Simulation summary

1. monoclinic SnCaSb2O8 (C2/m): DFT-r2SCAN electron effective mass 0.26 m_0
2. triclinic C20Br14N4 (P-1), at 3 GPa: HSE06+D3(BJ) electron effective mass 1.43 m_0
3. triclinic C22H24S2 (P-1), at 1 GPa: HSE06+D3 (remark: doubtful) electron effective mass 3.36 m_0
4. C7H3F2As (P21/m): DFT (LDA) electron effective mass 2.78 m_0